Relaxed structures from a DFT study of these cases:
- bis(ethylbenzene)molybdenum adsorbed on bare C54-TiSi2(001)
- the reaction Mo(PhEt)2 → C16H19Mo* + H* (by C-H scission; Mo(PhEt)2 = bis(ethylbenzene)molybdenum) on bare C54-TiSi2(001)

They can include metastable forms and reference structures, such as a clean host or a free molecule. Learned potentials proposed many of the starting structures, and made any amorphous part.

A slab (C16H20MoSi64Ti32), relaxed in r2SCAN+rVV10 with the first 48 atoms held:
133
Lattice="12.5473 0 0 -1.763 12.492 0 0 0 30" pbc="T T F"
Si 4.962 0.254 6
Ti 2.242 0.781 6
Si 12.07 1.307 6
Si 9.447 1.816 6
Ti 6.727 2.342 6
Si 4.008 2.869 6
Si 1.384 3.377 6
Ti 11.212 3.904 6
Si 8.493 4.43 6
Si 5.869 4.939 6
Ti 3.15 5.465 6
Si 0.43 5.992 6
Si 10.354 6.5 6
Ti 7.634 7.027 6
Si 4.915 7.553 6
Si 2.292 8.062 6
Ti -0.428 8.588 6
Si 9.4 9.115 6
Si 6.776 9.623 6
Ti 4.057 10.15 6
Si 1.338 10.676 6
Si -1.286 11.184 6
Ti 8.542 11.711 6
Si 5.822 12.238 6
Ti 0 0 8.127
Si 9.828 0.527 8.127
Si 7.204 1.035 8.127
Ti 4.485 1.562 8.127
Si 1.765 2.088 8.127
Si 11.689 2.596 8.127
Ti 8.97 3.123 8.127
Si 6.25 3.65 8.127
Si 3.627 4.158 8.127
Ti 0.907 4.684 8.127
Si 10.735 5.211 8.127
Si 8.112 5.719 8.127
Ti 5.392 6.246 8.127
Si 2.673 6.773 8.127
Si 0.049 7.281 8.127
Ti 9.877 7.808 8.127
Si 7.158 8.334 8.127
Si 4.534 8.842 8.127
Ti 1.814 9.369 8.127
Si -0.905 9.896 8.127
Si 9.019 10.404 8.127
Ti 6.299 10.93 8.127
Si 3.58 11.457 8.127
Si 0.956 11.965 8.127
Ti 6.271 0 10.247
Si 0.892 1.084 10.246
Ti 2.697 3.126 10.249
Ti 11.663 6.246 10.233
Ti 8.083 9.369 10.244
Si 3.54 0.582 10.287
Ti 10.756 1.561 10.332
Si 8.06 2.05 10.261
Si 5.434 2.544 10.287
Si -0.041 3.701 10.286
Si 9.88 4.186 10.26
Ti 7.181 4.685 10.348
Si 4.481 5.174 10.258
Si 1.85 5.674 10.305
Si 8.929 6.827 10.287
Si 6.301 7.31 10.26
Ti 3.607 7.806 10.35
Si 0.908 8.288 10.264
Si 10.82 8.809 10.315
Si 5.353 9.949 10.286
Si 2.714 10.438 10.258
Ti 0.032 10.929 10.347
Si 9.878 11.411 10.284
Si 7.254 11.913 10.289
Si 1.288 -0.001 12.346
Si 11.307 0.087 12.389
Ti 8.614 0.734 12.392
Ti 0.366 2.397 12.388
Si 10.227 3.061 12.393
Si 7.717 3.16 12.395
Ti 5.035 3.853 12.384
Si -0.485 5.04 12.436
Ti 9.327 5.5 12.379
Si 6.639 6.204 12.402
Si 4.124 6.269 12.388
Ti 1.425 6.977 12.431
Si 11.213 7.422 12.424
Si 8.512 8.166 12.45
Ti 5.743 8.626 12.376
Si 0.573 9.407 12.367
Si 3.096 9.353 12.389
Si 7.621 10.551 12.447
Ti 2.187 11.765 12.377
Si 5.865 1.18 12.469
Si 3.122 1.953 12.48
Si 2.28 4.298 12.476
Ti 10.406 10.109 12.491
Si 4.943 11.32 12.474
H 0.806 6.61 14.52
H 9.593 10.181 14.715
H 2.18 7.729 14.947
C 10.629 10.156 15.084
H 10.682 7.98 15.233
H -1.719 12.324 15.166
C 1.479 6.977 15.32
C 11.212 8.9 15.449
C -1.25 11.377 15.401
H 2.049 6.112 15.661
H 8.317 8.414 15.887
C 0.022 11.332 16.021
C -0.058 8.855 16.07
C 0.607 10.081 16.343
H 0.538 12.253 16.263
C 0.591 7.548 16.432
H 7.2 7.178 16.465
H -0.182 6.817 16.684
C 7.703 8.108 16.737
H 1.571 10.056 16.84
H 6.93 8.865 16.879
H 1.197 7.696 17.33
Mo 11.073 10.166 17.286
H 8.072 10.626 17.624
H 9.219 7.054 17.844
C 8.55 7.907 17.988
C 8.984 10.427 18.173
H 11.229 0.037 18.39
C 9.389 9.087 18.408
C 9.782 11.515 18.603
H 7.896 7.638 18.828
C 10.611 8.872 19.106
H 10.942 7.854 19.284
C -1.545 11.281 19.285
C -1.138 9.952 19.549
H -0.928 12.113 19.599
H -0.207 9.761 20.068

A slab (C16H20MoSi64Ti32), relaxed in r2SCAN+rVV10 with the first 48 atoms held:
133
Lattice="12.5473 0 0 -1.763 12.492 0 0 0 30" pbc="T T F"
Si 4.962 0.254 6
Ti 2.242 0.781 6
Si 12.07 1.307 6
Si 9.447 1.816 6
Ti 6.727 2.342 6
Si 4.008 2.869 6
Si 1.384 3.377 6
Ti 11.212 3.904 6
Si 8.493 4.43 6
Si 5.869 4.939 6
Ti 3.15 5.465 6
Si 0.43 5.992 6
Si 10.354 6.5 6
Ti 7.634 7.027 6
Si 4.915 7.553 6
Si 2.292 8.062 6
Ti -0.428 8.588 6
Si 9.4 9.115 6
Si 6.776 9.623 6
Ti 4.057 10.15 6
Si 1.338 10.676 6
Si -1.286 11.184 6
Ti 8.542 11.711 6
Si 5.822 12.238 6
Ti 0 0 8.127
Si 9.828 0.527 8.127
Si 7.204 1.035 8.127
Ti 4.485 1.562 8.127
Si 1.765 2.088 8.127
Si 11.689 2.596 8.127
Ti 8.97 3.123 8.127
Si 6.25 3.65 8.127
Si 3.627 4.158 8.127
Ti 0.907 4.684 8.127
Si 10.735 5.211 8.127
Si 8.112 5.719 8.127
Ti 5.392 6.246 8.127
Si 2.673 6.773 8.127
Si 0.049 7.281 8.127
Ti 9.877 7.808 8.127
Si 7.158 8.334 8.127
Si 4.534 8.842 8.127
Ti 1.814 9.369 8.127
Si -0.905 9.896 8.127
Si 9.019 10.404 8.127
Ti 6.299 10.93 8.127
Si 3.58 11.457 8.127
Si 0.956 11.965 8.127
Ti 2.694 3.117 10.237
Si 9.892 4.185 10.246
Si 4.473 5.2 10.249
Ti 11.666 6.224 10.229
Si 0.918 8.274 10.244
Si 7.245 11.952 10.244
Ti 6.279 0.013 10.288
Si 3.563 0.543 10.323
Si 0.934 1.05 10.261
Ti 10.767 1.565 10.331
Si 8.059 2.091 10.256
Si 5.411 2.593 10.255
Si -0.035 3.686 10.289
Ti 7.171 4.705 10.319
Si 1.852 5.663 10.287
Si 8.912 6.792 10.26
Si 6.293 7.336 10.286
Ti 3.587 7.806 10.312
Si 10.807 8.773 10.281
Ti 8.11 9.372 10.289
Si 5.357 9.94 10.302
Si 2.727 10.415 10.322
Si 9.891 11.444 10.251
Ti 0.021 10.91 10.351
Ti 8.648 0.81 12.346
Si 5.843 1.421 12.334
Si 4.071 6.332 12.329
Ti 10.379 10.104 12.348
Si 11.348 0.069 12.394
Ti 0.396 2.376 12.394
Si 10.254 3.061 12.366
Si 7.714 3.238 12.382
Ti 5.02 3.921 12.391
Si -0.51 5.011 12.436
Ti 9.332 5.474 12.389
Si 6.654 6.192 12.398
Ti 1.356 6.917 12.395
Si 8.642 8.003 12.386
Si 0.37 9.273 12.368
Si 7.625 10.794 12.351
Si -0.429 12.439 12.387
Si 3.148 1.943 12.452
Si 2.283 4.303 12.45
Si 11.207 7.374 12.47
Ti 5.696 8.663 12.479
Si 2.947 9.117 12.469
Si 5.078 11.323 12.507
Ti 2.398 11.797 12.523
H 6.483 8.329 14.204
Mo 4.01 10.178 14.281
H 1.913 12.442 14.411
H 6.098 1.305 14.81
C 5.684 8.81 14.877
H 1.142 10.075 14.866
H 6.775 10.682 15.107
C 2.491 11.771 15.103
H 4.569 6.956 15.163
H 3.793 2.305 15.264
C 1.887 10.536 15.505
H 5.13 3.409 15.61
C 6.13 9.969 15.614
C 4.939 7.847 15.656
C 5.655 1.312 15.813
C 4.657 2.466 15.911
C 3.284 12.465 16.092
H 6.476 1.486 16.515
H 8.572 11.083 16.733
C 2.086 10.011 16.786
H 4.294 2.586 16.934
C 4.782 7.99 17.017
H 1.626 9.062 17.039
C 5.998 10.073 17.005
H 6.354 12.162 17.188
C 3.399 11.932 17.366
H 4.23 7.231 17.561
C 5.323 9.083 17.709
C 2.818 10.714 17.73
C 8.161 11.127 17.743
C 6.634 11.238 17.705
H 3.976 12.486 18.099
H 8.602 11.986 18.25
H 8.471 10.221 18.268
H 2.918 10.341 18.741
H 6.242 11.31 18.724
H 5.235 9.148 18.787

A slab (C16H20MoSi64Ti32), relaxed in r2SCAN+rVV10 with the first 48 atoms held:
133
Lattice="12.5473 0 0 -1.763 12.492 0 0 0 30" pbc="T T F"
Si 4.962 0.254 6
Ti 2.242 0.781 6
Si 12.07 1.307 6
Si 9.447 1.816 6
Ti 6.727 2.342 6
Si 4.008 2.869 6
Si 1.384 3.377 6
Ti 11.212 3.904 6
Si 8.493 4.43 6
Si 5.869 4.939 6
Ti 3.15 5.465 6
Si 0.43 5.992 6
Si 10.354 6.5 6
Ti 7.634 7.027 6
Si 4.915 7.553 6
Si 2.292 8.062 6
Ti -0.428 8.588 6
Si 9.4 9.115 6
Si 6.776 9.623 6
Ti 4.057 10.15 6
Si 1.338 10.676 6
Si -1.286 11.184 6
Ti 8.542 11.711 6
Si 5.822 12.238 6
Ti 0 0 8.127
Si 9.828 0.527 8.127
Si 7.204 1.035 8.127
Ti 4.485 1.562 8.127
Si 1.765 2.088 8.127
Si 11.689 2.596 8.127
Ti 8.97 3.123 8.127
Si 6.25 3.65 8.127
Si 3.627 4.158 8.127
Ti 0.907 4.684 8.127
Si 10.735 5.211 8.127
Si 8.112 5.719 8.127
Ti 5.392 6.246 8.127
Si 2.673 6.773 8.127
Si 0.049 7.281 8.127
Ti 9.877 7.808 8.127
Si 7.158 8.334 8.127
Si 4.534 8.842 8.127
Ti 1.814 9.369 8.127
Si -0.905 9.896 8.127
Si 9.019 10.404 8.127
Ti 6.299 10.93 8.127
Si 3.58 11.457 8.127
Si 0.956 11.965 8.127
Ti 6.27 -0.001 10.241
Ti 2.7 3.123 10.247
Ti -0.878 6.247 10.241
Si 6.298 7.324 10.246
Ti 8.089 9.372 10.246
Si 3.537 0.577 10.287
Si 0.909 1.066 10.259
Ti 10.762 1.56 10.342
Si 8.081 2.034 10.264
Si 5.436 2.544 10.286
Si -0.043 3.7 10.282
Si 9.864 4.214 10.279
Si 4.484 5.18 10.261
Si 1.856 5.665 10.282
Si 8.937 6.814 10.328
Ti 3.601 7.806 10.349
Si 0.905 8.304 10.257
Si 10.823 8.79 10.292
Si 5.351 9.95 10.286
Si 2.725 10.437 10.258
Ti 0.029 10.929 10.341
Si 9.874 11.418 10.256
Si 7.243 11.919 10.302
Ti 7.177 4.683 10.35
Si 6.655 6.226 12.346
Si 11.316 0.044 12.373
Ti 8.602 0.73 12.436
Ti 0.363 2.383 12.378
Si 7.701 3.139 12.362
Si 10.235 3.08 12.376
Ti 5.016 3.853 12.373
Si -0.395 5.045 12.424
Si 4.136 6.282 12.41
Ti 1.47 6.989 12.375
Si 11.267 7.444 12.45
Ti 5.748 8.635 12.384
Si 3.059 9.327 12.392
Si 0.549 9.409 12.392
Ti 10.407 10.098 12.389
Si 4.932 11.288 12.439
Ti 2.17 11.751 12.383
Si -0.487 12.452 12.396
Si 5.814 1.173 12.455
Si 3.106 1.953 12.476
Si 2.267 4.306 12.467
Ti 9.363 5.519 12.501
Si 8.479 8.218 12.477
Si 7.653 10.562 12.461
H 9.667 0.696 14.72
H 7.851 0.785 14.688
H 9.206 6.765 14.907
C 9.117 5.707 15.146
H 6.934 5.718 15.173
C 8.744 0.597 15.308
C 7.825 5.127 15.349
H 11.267 5.389 15.295
C 10.291 4.938 15.417
H 6.917 12.051 15.639
C 7.721 3.779 15.778
H 6.742 3.336 15.931
C 10.165 3.596 15.855
C 8.884 3.006 16.04
H 11.057 3.014 16.062
C 8.765 1.577 16.483
H 9.605 1.333 17.14
H 7.852 1.455 17.073
Mo 8.991 4.929 17.266
H 9.265 7.859 18.125
C 9.146 6.847 18.495
H 6.977 6.905 18.462
H 11.279 6.455 18.614
C 7.852 6.308 18.689
C 10.286 6.054 18.773
C 7.701 4.975 19.145
C 10.124 4.725 19.237
H 6.707 4.558 19.268
H 10.998 4.111 19.425
C 8.833 4.164 19.424
H 9.506 2.158 19.629
H 7.76 2.332 19.566
C 8.672 2.777 19.973
C 8.617 2.771 21.501
H 8.527 1.754 21.887
H 9.52 3.216 21.923
H 7.764 3.348 21.86

A slab (C16H20MoSi64Ti32), relaxed in r2SCAN+rVV10 with the first 48 atoms held:
133
Lattice="12.5473 0 0 -1.763 12.492 0 0 0 30" pbc="T T F"
Si 4.962 0.254 6
Ti 2.242 0.781 6
Si 12.07 1.307 6
Si 9.447 1.816 6
Ti 6.727 2.342 6
Si 4.008 2.869 6
Si 1.384 3.377 6
Ti 11.212 3.904 6
Si 8.493 4.43 6
Si 5.869 4.939 6
Ti 3.15 5.465 6
Si 0.43 5.992 6
Si 10.354 6.5 6
Ti 7.634 7.027 6
Si 4.915 7.553 6
Si 2.292 8.062 6
Ti -0.428 8.588 6
Si 9.4 9.115 6
Si 6.776 9.623 6
Ti 4.057 10.15 6
Si 1.338 10.676 6
Si -1.286 11.184 6
Ti 8.542 11.711 6
Si 5.822 12.238 6
Ti 0 0 8.127
Si 9.828 0.527 8.127
Si 7.204 1.035 8.127
Ti 4.485 1.562 8.127
Si 1.765 2.088 8.127
Si 11.689 2.596 8.127
Ti 8.97 3.123 8.127
Si 6.25 3.65 8.127
Si 3.627 4.158 8.127
Ti 0.907 4.684 8.127
Si 10.735 5.211 8.127
Si 8.112 5.719 8.127
Ti 5.392 6.246 8.127
Si 2.673 6.773 8.127
Si 0.049 7.281 8.127
Ti 9.877 7.808 8.127
Si 7.158 8.334 8.127
Si 4.534 8.842 8.127
Ti 1.814 9.369 8.127
Si -0.905 9.896 8.127
Si 9.019 10.404 8.127
Ti 6.299 10.93 8.127
Si 3.58 11.457 8.127
Si 0.956 11.965 8.127
Si 8.062 2.048 10.249
Si 9.881 4.182 10.236
Si 4.484 5.176 10.233
Ti 8.077 9.377 10.24
Ti 4.525 12.485 10.237
Si 3.545 0.562 10.274
Si 0.913 1.07 10.293
Ti 10.742 1.559 10.311
Si 5.427 2.532 10.281
Ti 2.7 3.12 10.288
Si -0.042 3.692 10.334
Ti 7.181 4.686 10.343
Si 1.847 5.663 10.342
Ti 11.663 6.248 10.308
Si 8.932 6.838 10.278
Si 6.297 7.321 10.251
Ti 3.609 7.814 10.316
Si 0.902 8.302 10.288
Si 10.819 8.822 10.27
Si 5.35 9.942 10.277
Si 2.725 10.433 10.253
Ti 0.03 10.929 10.319
Si 9.874 11.44 10.261
Si 7.256 11.92 10.275
Si 10.17 3.054 12.326
Ti 9.257 5.468 12.347
Si 4.131 6.292 12.316
Si 11.338 0.117 12.364
Ti 8.601 0.72 12.369
Si 3.328 1.828 12.394
Si 7.684 3.12 12.402
Ti 5.095 3.897 12.355
Si 6.639 6.231 12.394
Si 11 7.57 12.373
Ti 5.761 8.643 12.372
Si 3.077 9.303 12.359
Si 0.543 9.462 12.41
Ti 10.397 10.148 12.401
Si 7.655 10.559 12.45
Si 4.947 11.297 12.444
Ti 2.217 11.734 12.395
Si -0.453 12.376 12.399
Si 5.888 1.18 12.46
Ti 0.487 2.428 12.482
Si -0.569 4.974 12.532
Ti 1.37 6.964 12.46
Si 8.465 8.189 12.47
Si 2.388 4.308 12.573
H 12.204 1.711 13.962
H 2.212 7.511 14.276
Mo 0.848 4.64 14.563
H 10.823 3.605 14.731
C 0.088 2.393 14.802
H 3.707 5.607 14.883
C 1.809 6.657 14.86
H -0.2 7.492 15.099
H 1.647 0.951 15.297
C 2.722 5.666 15.331
C 11.577 3.18 15.385
C 0.5 6.737 15.433
C 0.811 1.514 15.703
C 2.401 4.855 16.436
C 0.19 5.887 16.507
C 11.184 2.933 16.729
H 3.126 4.15 16.825
C 0.423 1.307 16.992
H -0.797 5.928 16.952
H -1.488 11.029 16.963
H 10.322 3.462 17.125
C 1.153 4.998 17.06
H 2.13 0.127 17.478
C 11.823 1.999 17.49
C 1.126 0.31 17.87
C -1.403 11.48 17.954
H 10.133 11.635 18.334
C 0.937 4.404 18.421
H 11.482 1.793 18.5
H 1.358 3.398 18.471
H -0.127 4.32 18.636
H -0.897 10.771 18.612
H 1.246 0.723 18.878
H 2.677 5.377 19.297
H 1.188 6.311 19.438
C 1.602 5.301 19.471
H 1.444 4.899 20.474

A slab (C16H20MoSi64Ti32), relaxed in r2SCAN+rVV10 with the first 48 atoms held:
133
Lattice="12.5473 0 0 -1.763 12.492 0 0 0 30" pbc="T T F"
Si 4.962 0.254 6
Ti 2.242 0.781 6
Si 12.07 1.307 6
Si 9.447 1.816 6
Ti 6.727 2.342 6
Si 4.008 2.869 6
Si 1.384 3.377 6
Ti 11.212 3.904 6
Si 8.493 4.43 6
Si 5.869 4.939 6
Ti 3.15 5.465 6
Si 0.43 5.992 6
Si 10.354 6.5 6
Ti 7.634 7.027 6
Si 4.915 7.553 6
Si 2.292 8.062 6
Ti -0.428 8.588 6
Si 9.4 9.115 6
Si 6.776 9.623 6
Ti 4.057 10.15 6
Si 1.338 10.676 6
Si -1.286 11.184 6
Ti 8.542 11.711 6
Si 5.822 12.238 6
Ti 0 0 8.127
Si 9.828 0.527 8.127
Si 7.204 1.035 8.127
Ti 4.485 1.562 8.127
Si 1.765 2.088 8.127
Si 11.689 2.596 8.127
Ti 8.97 3.123 8.127
Si 6.25 3.65 8.127
Si 3.627 4.158 8.127
Ti 0.907 4.684 8.127
Si 10.735 5.211 8.127
Si 8.112 5.719 8.127
Ti 5.392 6.246 8.127
Si 2.673 6.773 8.127
Si 0.049 7.281 8.127
Ti 9.877 7.808 8.127
Si 7.158 8.334 8.127
Si 4.534 8.842 8.127
Ti 1.814 9.369 8.127
Si -0.905 9.896 8.127
Si 9.019 10.404 8.127
Ti 6.299 10.93 8.127
Si 3.58 11.457 8.127
Si 0.956 11.965 8.127
Si 0.899 1.077 10.247
Ti 2.699 3.124 10.245
Ti 11.662 6.245 10.246
Si 0.922 8.286 10.249
Ti 8.09 9.371 10.247
Ti 4.511 12.49 10.247
Si 3.544 0.573 10.314
Ti 10.755 1.564 10.344
Si 8.06 2.059 10.262
Si 5.433 2.544 10.293
Si -0.04 3.705 10.284
Si 9.87 4.202 10.259
Ti 7.179 4.685 10.345
Si 4.484 5.174 10.264
Si 1.856 5.664 10.284
Si 8.926 6.827 10.29
Si 6.3 7.317 10.261
Ti 3.605 7.808 10.345
Si 10.821 8.788 10.295
Si 5.346 9.951 10.29
Si 2.72 10.448 10.278
Ti 0.025 10.928 10.346
Si 9.884 11.415 10.253
Si 7.245 11.91 10.288
Si 11.307 0.037 12.366
Ti 8.626 0.743 12.378
Ti 0.346 2.39 12.379
Si 10.219 3.1 12.385
Si 7.71 3.164 12.402
Ti 5.017 3.852 12.391
Ti 9.334 5.523 12.387
Si 6.652 6.208 12.394
Si 4.145 6.291 12.395
Ti 1.459 6.971 12.386
Ti 5.743 8.63 12.388
Si 3.047 9.308 12.396
Si 0.519 9.357 12.357
Ti 10.411 10.103 12.383
Ti 2.197 11.765 12.446
Si -0.486 12.483 12.351
Si 5.88 1.185 12.462
Si 3.084 1.968 12.482
Si 2.253 4.315 12.458
Si -0.451 5.056 12.461
Si 11.265 7.4 12.49
Si 8.487 8.201 12.476
Si 7.65 10.551 12.471
Si 4.971 11.31 12.465
H -1.175 10.651 14.575
H 1.473 10.976 14.551
H 4.103 0.062 14.824
H 10.304 0.337 14.913
H 12.141 1.894 15.094
H 1.677 0.39 15.155
C 1.74 11.755 15.286
H 9.911 8.809 15.488
H 10.186 3.378 15.647
C -1.217 10.445 15.649
H 11.699 4.289 15.693
C 0.469 12.326 15.917
C 10.318 0.208 15.994
H 7.174 11.03 15.954
H 2.382 11.255 16.014
C 11.922 2.172 16.137
C 11.139 3.484 16.172
C 10.52 9.404 16.161
C -0.415 11.259 16.498
H 0.339 2.295 16.639
C 7.782 11.672 16.583
H 2.498 0.553 16.698
C 11.157 1.047 16.773
H 10.924 3.776 17.203
Mo 9.959 11.358 17.191
C 10.487 9.174 17.557
C -0.451 11.001 17.894
H 9.844 8.403 17.965
C 7.83 11.478 17.986
C 11.19 0.844 18.181
C -1.271 9.973 18.423
H 7.254 10.685 18.447
H 0.135 11.621 18.564
H 11.828 1.47 18.795
C 8.645 12.319 18.784
H -1.307 9.81 19.493
H 8.692 12.169 19.856

A slab (C16H20MoSi64Ti32), relaxed in r2SCAN+rVV10 with the first 48 atoms held:
133
Lattice="12.5473 0 0 -1.763 12.492 0 0 0 30" pbc="T T F"
Si 4.962 0.254 6
Ti 2.242 0.781 6
Si 12.07 1.307 6
Si 9.447 1.816 6
Ti 6.727 2.342 6
Si 4.008 2.869 6
Si 1.384 3.377 6
Ti 11.212 3.904 6
Si 8.493 4.43 6
Si 5.869 4.939 6
Ti 3.15 5.465 6
Si 0.43 5.992 6
Si 10.354 6.5 6
Ti 7.634 7.027 6
Si 4.915 7.553 6
Si 2.292 8.062 6
Ti -0.428 8.588 6
Si 9.4 9.115 6
Si 6.776 9.623 6
Ti 4.057 10.15 6
Si 1.338 10.676 6
Si -1.286 11.184 6
Ti 8.542 11.711 6
Si 5.822 12.238 6
Ti 0 0 8.127
Si 9.828 0.527 8.127
Si 7.204 1.035 8.127
Ti 4.485 1.562 8.127
Si 1.765 2.088 8.127
Si 11.689 2.596 8.127
Ti 8.97 3.123 8.127
Si 6.25 3.65 8.127
Si 3.627 4.158 8.127
Ti 0.907 4.684 8.127
Si 10.735 5.211 8.127
Si 8.112 5.719 8.127
Ti 5.392 6.246 8.127
Si 2.673 6.773 8.127
Si 0.049 7.281 8.127
Ti 9.877 7.808 8.127
Si 7.158 8.334 8.127
Si 4.534 8.842 8.127
Ti 1.814 9.369 8.127
Si -0.905 9.896 8.127
Si 9.019 10.404 8.127
Ti 6.299 10.93 8.127
Si 3.58 11.457 8.127
Si 0.956 11.965 8.127
Si 8.064 2.05 10.25
Si 9.879 4.195 10.23
Si 4.482 5.19 10.235
Si 6.3 7.322 10.249
Ti 8.074 9.377 10.236
Ti 4.522 12.484 10.24
Si 3.544 0.547 10.269
Si 0.907 1.072 10.293
Ti 10.749 1.557 10.323
Si 5.429 2.53 10.279
Ti 2.704 3.119 10.3
Si -0.033 3.702 10.348
Ti 7.18 4.686 10.34
Si 1.856 5.677 10.329
Ti 11.663 6.249 10.286
Si 8.935 6.837 10.281
Ti 3.62 7.811 10.311
Si 0.904 8.296 10.296
Si 10.817 8.805 10.275
Si 5.342 9.942 10.274
Si 2.726 10.421 10.261
Ti 0.021 10.932 10.324
Si 9.874 11.427 10.252
Si 7.248 11.919 10.276
Si 10.196 3.079 12.311
Ti 5.102 3.902 12.346
Si 4.194 6.321 12.324
Si 11.284 0.057 12.359
Ti 8.596 0.726 12.368
Si 3.365 1.8 12.371
Si 7.698 3.135 12.395
Ti 9.264 5.472 12.355
Si 6.679 6.25 12.402
Si 11.03 7.533 12.397
Ti 5.761 8.652 12.369
Si 3.019 9.252 12.368
Si 0.503 9.471 12.404
Ti 10.385 10.125 12.393
Si 7.653 10.568 12.442
Si 4.941 11.298 12.448
Ti 2.2 11.712 12.4
Si -0.485 12.408 12.41
Si 5.895 1.171 12.476
Ti 0.457 2.42 12.481
Si 2.394 4.398 12.505
Ti 1.328 6.93 12.483
Si 8.475 8.193 12.46
Si -0.586 5.054 12.557
H 2.022 7.669 14.04
H 11.843 2.006 14.24
Mo 0.963 4.681 14.535
H 3.579 5.831 14.682
H 1.689 1.65 14.941
C -0.189 2.757 14.866
C 1.691 6.915 14.853
H 10.574 3.982 15.054
C 1.14 2.507 15.319
C 11.583 3.823 15.414
C 2.82 6.178 15.374
H 0.049 8.204 15.477
C 0.927 7.671 15.827
H 3.721 2.725 16.043
C 1.698 3.316 16.326
C -0.426 4.613 16.443
C 3.243 6.389 16.716
C 3.054 2.982 16.873
C 0.898 4.369 16.859
H 11.559 5.435 16.862
H 4.188 5.959 17.034
C 1.319 7.772 17.126
H 2.574 0.92 17.371
H 3.473 3.856 17.372
H 1.345 5.027 17.59
C 2.536 7.177 17.586
H 0.727 8.36 17.821
C 2.979 1.81 17.857
H 3.969 1.56 18.242
H 4.326 9.145 18.38
H 2.333 2.054 18.702
H 2.698 9.646 18.829
C 3.038 7.5 18.962
C 3.506 8.955 19.074
H 3.86 6.828 19.219
H 2.242 7.323 19.695
H 3.85 9.182 20.085

A slab (C16H20MoSi64Ti32), relaxed in r2SCAN+rVV10 with the first 48 atoms held:
133
Lattice="12.5473 0 0 -1.763 12.492 0 0 0 30" pbc="T T F"
Si 4.962 0.254 6
Ti 2.242 0.781 6
Si 12.07 1.307 6
Si 9.447 1.816 6
Ti 6.727 2.342 6
Si 4.008 2.869 6
Si 1.384 3.377 6
Ti 11.212 3.904 6
Si 8.493 4.43 6
Si 5.869 4.939 6
Ti 3.15 5.465 6
Si 0.43 5.992 6
Si 10.354 6.5 6
Ti 7.634 7.027 6
Si 4.915 7.553 6
Si 2.292 8.062 6
Ti -0.428 8.588 6
Si 9.4 9.115 6
Si 6.776 9.623 6
Ti 4.057 10.15 6
Si 1.338 10.676 6
Si -1.286 11.184 6
Ti 8.542 11.711 6
Si 5.822 12.238 6
Ti 0 0 8.127
Si 9.828 0.527 8.127
Si 7.204 1.035 8.127
Ti 4.485 1.562 8.127
Si 1.765 2.088 8.127
Si 11.689 2.596 8.127
Ti 8.97 3.123 8.127
Si 6.25 3.65 8.127
Si 3.627 4.158 8.127
Ti 0.907 4.684 8.127
Si 10.735 5.211 8.127
Si 8.112 5.719 8.127
Ti 5.392 6.246 8.127
Si 2.673 6.773 8.127
Si 0.049 7.281 8.127
Ti 9.877 7.808 8.127
Si 7.158 8.334 8.127
Si 4.534 8.842 8.127
Ti 1.814 9.369 8.127
Si -0.905 9.896 8.127
Si 9.019 10.404 8.127
Ti 6.299 10.93 8.127
Si 3.58 11.457 8.127
Si 0.956 11.965 8.127
Si 8.058 2.058 10.24
Si 9.888 4.168 10.232
Si 4.473 5.187 10.232
Si 6.306 7.31 10.24
Ti 0.04 10.917 10.241
Si 9.888 11.418 10.245
Si 3.523 0.559 10.275
Ti 10.739 1.553 10.303
Si 5.423 2.549 10.266
Ti 2.692 3.119 10.293
Ti 7.191 4.678 10.337
Ti 11.659 6.255 10.299
Si 8.939 6.836 10.28
Ti 3.611 7.816 10.327
Si 0.902 8.329 10.314
Si 10.823 8.834 10.257
Ti 8.08 9.373 10.252
Si 5.347 9.929 10.268
Si 2.732 10.442 10.252
Si 7.264 11.921 10.266
Ti 4.532 12.486 10.256
Si 0.909 1.029 10.41
Si -0.027 3.66 10.369
Si 1.834 5.673 10.37
Ti 8.588 0.723 12.343
Si 10.202 3.039 12.313
Ti 9.28 5.461 12.347
Si 4.184 6.308 12.327
Si 11.026 7.605 12.342
Si 3.041 9.309 12.347
Si 11.377 0.171 12.38
Si 5.848 1.288 12.411
Si 3.255 1.812 12.399
Si 7.694 3.123 12.399
Ti 5.086 3.9 12.352
Si 6.686 6.215 12.379
Ti 5.756 8.611 12.363
Si 0.464 9.605 12.427
Ti 10.336 10.147 12.401
Si 5.035 11.215 12.413
Ti 2.28 11.763 12.412
Si -0.573 4.972 12.497
Ti 1.314 6.987 12.504
Si 8.468 8.157 12.473
Si 7.593 10.56 12.459
Si -0.382 12.031 12.478
Si 2.46 4.36 12.581
Ti 0.423 2.484 12.678
H 11.92 1.101 13.502
Mo 0.938 4.843 14.447
H 2.574 7.553 14.468
H 0.101 7.847 14.755
C 0.195 2.845 14.966
C 1.998 6.821 15.044
H 2.124 1.88 15.074
H 10.668 3.444 15.127
C 0.594 6.984 15.196
C 1.064 1.78 15.293
C 11.387 2.66 15.343
H 10.481 6.814 15.425
H 0.613 12.005 15.39
H 3.727 5.572 15.469
C 2.668 5.718 15.641
H -1.224 10.29 15.65
C 0.646 0.6 15.928
C 10.957 1.514 15.996
C -0.162 6.108 16.049
C -0.086 12.038 16.235
C 11.848 0.474 16.263
H 9.914 1.412 16.28
C 10.928 6.349 16.311
C 1.951 4.897 16.542
H 10.427 5.388 16.457
C -0.623 10.641 16.496
H 0.199 9.937 16.634
C 0.563 5.114 16.741
H 9.723 12.063 16.74
H 2.441 4.066 17.03
H 0.508 12.368 17.097
H 0.014 4.425 17.373
H 11.183 8.204 17.41
H -1.247 10.603 17.39
C 10.696 7.237 17.535
H 9.63 7.41 17.692
H 11.103 6.771 18.435
